First-principles data

* corundum-type In2O3 (space group R-3c), Y substituting for In, 1 in 12: GGA-PBEsol theoretical widest gap near the Fermi level 1.383 eV, theoretical gap between filled and empty levels 1.383 eV; vs measured: undoped In2O3 (corundum (α), R-3c): optical gap = 3.7 eV
* orthorhombic MgCoAs (space group Pnma, No. 62), (110) slab, film thickness 8.4 Å: r²SCAN+rVV10 (remark: doubtful) work function 4.0 eV